According to r²SCAN, CeTh7O16 in Fmmm, #69 has a net magnetic moment μ of 0.00 μB/atom.

According to r²SCAN+rVV10, Cs3Zr7BCl20 in R-3c, #167 has a net magnetic moment μ of 0.00 μB/atom.

According to PBE0, YOF in Pnma has a net magnetic moment μ of 0.00 μB/atom.

According to r²SCAN, Li2B6O9F2 in Cc has a net magnetic moment μ of 0.00 μB/atom.

At the r²SCAN level, Ti2Si3As in I-4m2 shows a net magnetic moment μ of 0.00 μB/atom.

According to r²SCAN+rVV10, La12PtBi6Se5 in C2/m, #12 (remark: the magnetic order is undecided) has a net magnetic moment μ of 0.08 μB/atom.

At the r²SCAN level, Ti11Pt3B12C4 in P-3m1 shows a net magnetic moment μ of 0.00 μB/atom.

According to r²SCAN+U+rVV10, NiVTcO7 in R-3, #148 has a net magnetic moment μ of 0.00 μB/atom.